Calculated properties

| Crystal | Case | Functional | Remark | min. Ir–H distance, d_min [Å] | min. Ir–O distance, d_min [Å] | min. Ir–Si distance, d_min [Å] | Work function including the monolayer's own dipole [eV] | Bader charge of the monolayer per cell [e] |
|---|---|---|---|---|---|---|---|---|
| Ir(111) under a methylated silica monolayer that faces it with 4 hydroxyl groups per Si8O12 cell | low-k model surface | r2SCAN+rVV10 | an idealized interface | 2.44 | 2.25 | 3.64 | 3.77 | -0.05 |